[LAK on r²SCAN geometries] a-InGaZnO4 at a low density of 5.24 g/cm³, Zn atom (bonded to 5 O; 3.76 Å from the defect) at an O vacancy with one H 3.1 Å away (charge -1; as H on metal; the missing O was bonded to 1 In, 2 Ga and 1 Zn; the metals nearest to the vacant site are Zn at 1.6 Å, In at 2.0 Å, Ga at 2.3 Å, In at 3.2 Å and Ga at 3.4 Å) (remark: such values missed their lab check; a learned potential made the glass; it may ionize in a larger cell; metals trap two of the electrons, and in HSE06 such forms are almost never as stable as charge +1): ⁶⁷Zn quadrupole coupling constant (C_Q) = -24.3 MHz
[HISS] V_O+H near the a-Al2O3/SnO(001) interface, 2.7 Å deep in SnO, measured from interface 1 (remark: one site in one model; one charge is only metastable; the passivant doesn't stay bonded at the defect; includes a wider rearrangement of the stack; an unsure charge correction; the same calculation in HSE06 missed its lab check): Fermi level position above the SnO VBM where the stable charge state changes between +2 and +1 = 0.88 eV, Fermi level position above the SnO VBM where the stable charge state changes between +1 and 0 = 2.71 eV
[RPBE ΔSCF on r²SCAN+rVV10 geometries] pristine Al(111), surface Al atom (bonded to 9 Al, and to Si of the adsorbate; 0.3 Å above the adsorbate-free surface's top heavy atom) beside intact adsorbed SiH2I2, coverage = 0.91/nm2 (remark: its lab check passed, but had no case like this): Al 2p3/2 BE (vs. E_F, one-point calibration to experiment) = 72.65 eV, XPS chemical shift of Al 2p3/2 from the substrate component = 0.00 eV
[harmonic transition-state theory on optB88-vdW//rev-vdW-DF2] SiHCl3(ad) → SiCl3(ad) + H(ad) on Ni/Si-terminated NiSi(111) precovered with PF3 at 2.6 × 10¹⁴ cm⁻², simulation cell of 1.16 nm² in the surface plane (remark: the same calculation in rev-vdW-DF2 missed its lab check on clean surfaces' barriers; may be too fast, as any rise to the separated fragments isn't counted): lg(k_fwd/s⁻¹) at 200 °C = 3.5, lg(k_fwd/s⁻¹) at 300 °C = 4.9, lg(k_fwd/s⁻¹) at 400 °C = 6.0, log₁₀ of the reaction probability per gas-surface collision at 300 °C, without blocking by the layer = -7.0
[r²SCAN on HSE06 geometries] aluminum nitride, complex of substitutional Y on the Al site and substitutional B on the Al site, charge -1, spin 1/2, about Cs symmetry, nucleus: Al with 4 N at 1.85 to 1.90 Å, 4.6 Å from the atom with the most spin (remark: rough, as it's sensitive to the k-mesh; the isotropic part lacks core polarization): isotropic component of the aluminum-27 hyperfine interaction = 13.2 MHz, axial part b of the aluminum-27 hyperfine interaction (A∥ = A_iso + 2b) = 0.89 MHz
[ωB97M-V/C-PCM//B3LYP-D4] OH⁻-induced splitting of Si(OH)3-Ge(SiH3)3 (SiGe model cluster) at its Si–Ge bond under aqueous conditions, 3 extra explicit H2O, [etchant] = 1 M, associative pathway (remark: this method missed its lab check; in ωB97M-V/SMD it lies below a neighboring minimum, so is no barrier from that side): Gibbs free energy change ΔG on going from the separated reactants to the second TS (Si–Ge scission) at 25 °C = -11.1 kJ/mol
[LAK on r²SCAN+rVV10 geometries] γ-InSe (R3m) with 2 % of the Se atoms substituted by P, i.e. 3.4×10²⁰ P per cm³, bulk, neutral dopants in a periodic supercell, site with 3 In neighbors below the layer midplane (along z), pristine r2SCAN+rVV10 lattice constants, 3m site symmetry, SOC neglected (remark: not checked against measurements; another form is close in energy, and other methods may prefer it): ΔE_V on doping (host-core aligned) = 0.096 eV, band-unfolding weight of the VBM state = 91 %, P character at the top of the valence band = 7.1 %, CBM shift upon doping, with host-core alignment = 0.038 eV, conduction-band-edge spectral weight after doping = 99 %, P contribution to the conduction band minimum = 0.7 %
[r2SCAN] Ti2CN (space group I41/amd), Bi on C's site, an ordered alloy: QTAIM atomic charge q(Bi) = -0.63 e, μ(Bi) = 0 μ_B, relaxation volume = 23.5 Å^3, d_min(Bi-Ti) = 2.44 angstrom, d_min(Bi-N) = 3.06 angstrom, d_min(Bi-C) = 3.06 angstrom
[PBEsol on r²SCAN+rVV10 geometries] perovskite SrTiO3 with 3 Nd for Sr and 3 Al for Ti in 8 formula units, one quasi-random cell, stress-free, space group P1, pseudocubic axes a ≤ b ≤ c (remark: not checked against measurements): site-averaged aa component of the Ti Born effective charge tensor = 6.53 e, average Z*_bb(Ti) = 6.70 e, Born effective charge along c averaged over all Ti ions = 5.96 e, site-averaged aa component of the Al Born effective charge tensor = 3.28 e, average Z*_bb(Al) = 3.24 e, Born effective charge along c averaged over all Al ions = 3.89 e
[HSE06 on r²SCAN geometries] amorphous In2O3, O atom (bonded to 4 In; 2.83 Å from the defect) at an O vacancy holding two H (charge +2; as one H on metal and a hydroxyl; the missing O was bonded to 4 In; nearest metals In at 2.1 Å, In at 2.1 Å, In at 2.4 Å, In at 2.6 Å and In at 3.5 Å) (remark: such values missed their lab check; a learned potential made the glass): ¹⁷O NMR quadrupolar coupling parameter C_Q = 1.48 MHz
[ωB97M-V/SMD//B3LYP-D4] intermediate in the aqueous cleavage of the Al-N bond of AlF2(H2O)-NHAl(OH)2(H2O) (a cluster model of AlN) by HF with H3O⁺, 3 further explicit waters, etchant at 1 mol/L, its parts already together, a path on which the metal first binds the new group; at this point: with the bond whole and a new group other than water on the metal: WBI(Al–N_leaving) = 0.46, intrinsic atomic orbital (IAO) charge on the Al center = 1.57 e, q_IAO(leaving N) = -1.04 e
[r²SCAN molecular dynamics] initially bare Mo(100), then modified (added S: 10.1 per nm²), recoil ejection of S from the surface, kick along the outward normal to the S atom, which has 4 S-Mo bonds to the surface and is outermost, 0.79 nm² cell at 0 K (remark: this method missed its lab check on differences between elements' cohesive energies; from the kinematics of one elastic head-on hit from behind, so not a sputtering threshold): minimum He ion energy needed to transfer the threshold recoil energy = 14.0 eV, minimum Ne ion energy needed to transfer the threshold recoil energy = 5.83 eV, minimum Ar ion energy needed to transfer the threshold recoil energy = 5.59 eV, minimum Kr ion energy needed to transfer the threshold recoil energy = 6.90 eV, minimum Xe ion energy needed to transfer the threshold recoil energy = 8.76 eV, minimum incident electron energy to transfer the threshold recoil energy = 75.2 keV